Calculated properties

## a-Al2O3 with a surface OH coverage of 7.2 per nm², reaction C5HF6O2* + H2 → Hhfac + H* at a full inhibitor layer of hexafluoroacetylacetone (enol) (bound by Hhfac + OH* → C5HO2F6* + H2O; 2.7 per nm²), 1.11 nm² periodic slab model
r2SCAN+rVV10 results
remark: one patch of a glass that a learned potential made; the slab has a lower form
H–Al bond length of the newly formed bond in the product: 1.59 Å